Compound; Space group; Case; Method; Remark; Result
SiH₃Cl(a) → SiH₃(a) + Cl(a) on the Mo(111) facet; -; -; r²SCAN+rVV10//rev-vdW-DF2; not checked against measurements; surface reaction energy ΔE, each adsorbate in its own cell -2.35 eV
alpha-GeSe; Pnma; Se-site P (P(Se)); r²SCAN+rVV10 with HSE06 band edges + a hydrogenic model with r²SCAN's band mass; this method missed its lab check; "acceptor level (-1/0) above Ev 0.04 eV; acceptor level (-1/0) below Ec 1.31 eV"
α-quartz SiO₂; -; Si-site Al (Al(Si)), charge +1, spin 1, about C2 symmetry, nucleus: Si with 4 O at 1.59 to 1.69 Å, 1.69 Å from the atom with the most spin, mean of 2 alike; PBEsol on HSE06 geometries; HSE06, which gave the structure, may spread the hole too far; net unpaired spin inside the atomic Voronoi polyhedron -0.008 electrons
isolated neutral Pd–La atom pair; -; lowest-energy electronic solution found; scalar-relativistic r²SCAN; -; "highest occupied one-electron energy level at an internuclear separation of 1.4 Å -2.66 eV; highest occupied one-electron energy level at an internuclear separation of 1.5 Å -2.65 eV; highest occupied one-electron energy level at an internuclear separation of 1.6 Å -2.61 eV; highest occupied one-electron energy level at an internuclear separation of 1.8 Å -3.03 eV; highest occupied one-electron energy level at an internuclear separation of 2 Å -3.08 eV; highest occupied one-electron energy level at an internuclear separation of 2.2 Å -3.13 eV"
Si3N4 on the polar faces of GaN; -; "N atom (bonded to 2 Si at 1.74 to 1.78 Å and 1 Ga at 1.83 Å; 3.0 Å from the defect's centre; 1.1 Å into the amorphous Si3N4 from the interface at the Ga face (0001) of GaN) at an N vacancy (charge +3; 1.4 Å into the GaN from the interface at the Ga face (0001) of GaN) in a stack"; HSE06; one small model of the interface; ground-state N partial charge from intrinsic atomic orbitals -1.02 e
clean Ir(111); -; reacted SiH(NMe2)3 (split into C6H18N3Si (on Ir) and H (on Ir)), adsorbate coverage of 0.98 per nm²; r²SCAN on r²SCAN+rVV10 geometries; other products may be lower; adsorbate-modified work function 3.59 eV
solid Ti(C7H7)(C5H5) (C7H7 has SMILES C1=CC=C[CH-]C=C1); -; molecular crystal, space group Pnma, 4 formula units per primitive cell, hypothetical packing copied from the Zr analogue; rev-vdW-DF2; -; "average Ti–C bond length 2.260 Å; shortest intermolecular d(C···H) 2.53 Å; shortest intermolecular hydrogen–hydrogen contact distance 2.27 Å; shortest intermolecular carbon–carbon contact distance 3.55 Å"
C at the Σ5 [001] symmetric tilt grain boundary with (210) boundary plane in fcc Cu; -; with 1.17 solute atoms per square nanometre; RPBE; the same calculation in r2SCAN missed its lab check; segregation energy at the most favorable segregation site, referenced to the lowest-energy bulk Cu site (negative means segregation is favorable) -0.53 eV
amorphous InGaZnO4 (cooled at 3 K/ps); -; "Zn atom (bonded to 4 O; 2.96 Å from the defect) at an O vacancy holding two H (charge +2; as one H on metal and a hydroxyl; the missing O was bonded to 2 In and 1 Ga; nearest metals Ga at 1.9 Å, In at 2.0 Å, In at 2.3 Å, Ga at 3.3 Å and Zn at 3.6 Å)"; LAK on r²SCAN geometries; "such values missed their lab check; a learned potential made the glass"; QCC C_Q for Zn-67 32.1 MHz
clean MnO(100) surface; -; reaction Mn(acac)* + Hacac(g) → Mn(acac)2* + H* (on O) at a top Mn atom (originally bonded to 5 O), surface unit cell of 1.35 nm²; rev-vdW-DF2//r²SCAN+rVV10; "not checked against measurements; a state may be metastable; a structure isn't fully relaxed"; ligand uptake energy (negative = exothermic) -1.38 eV
Nb2N; P-31m; interstitial H, most stable site, H taken from H2 gas; PBEsol on rescaled r²SCAN geometries; not checked against measurements; "solution energy E_sol excluding zero-point energy -0.26 eV; ZPE-corrected solution energy (ZPE from r2SCAN) -0.24 eV"
GaN; -; Ni at an interstitial site (Niᵢ), charge +1, spin 1/2, about Cs symmetry, nucleus: Ni with 3 N at 1.92 to 1.98 Å and 6 Ga at 2.31 to 2.46 Å, part of the defect and with the most spin; PBEsol on HSE06 geometries; "transition-metal guests' couplings missed their lab check; the orbital term is left out, and may be large"; axial nickel-61 hyperfine coupling constant b (convention A∥ = a + 2b) 65.0 MHz